Simulation summary

Formula  Space group  System  Theory  Result
Y3Pt3Ga8  C2/m  -  r2SCAN  net spin moment 0.00 Bohr magnetons per atom
T′-type La3Ni2O6  -  double counting: following, kelvin: 600  PBEsol+DMFT at 600 K, paramagnetic  DMFT spectral gap in the paramagnetic state 0.0 eV; max. long-lived local moment mz (DMFT, PM phase) 1.4 μ_B; largest instantaneous local magnetic moment along one axis from DMFT 1.62 μ_B
NiCu6Zn  P4/mmm  -  r2SCAN  G 62 GPa; Young's modulus 165 GPa
Th2AlH4  I4/mcm  -  r²SCAN+D4  formation energy per atom -0.53 eV per atom
NaTl2Fe3O6  P1  -  r2SCAN  theoretical bandgap 2.27 eV
NbMoO5Br  Cm  -  r²SCAN+rVV10  formation energy per atom -2.19 eV per atom
Cs2FeAuCl6  I4/mmm  -  r²SCAN+rVV10  net spin moment 0.00 Bohr magnetons per atom
W8Os2C7  R-3m  -  r2SCAN  mean atomic volume 11.2 Å³/atom